Calculated properties

SiIN(CH3)2* dissociation to N(CH3)2* + SiI* on Mo5Si3(110)-Si | optB88-vdW//rev-vdW-DF2 (remark: not checked against measurements) | Δ_rE for separately adsorbed species -0.33 eV
bare Rh(111) facet, reaction NMe2* → NMe* + CH3* (ligand's decomposition on a metal; following HNMe2 → NMe2* + H), 0.99 nm² cell | RPBE//r2SCAN+rVV10 (remark: not checked against measurements; its electronic state is in doubt; r2SCAN+rVV10's magnetism here may be an artefact) | energy change of the reaction -0.14 eV | ΔE_rxn, product at the best site found -0.24 eV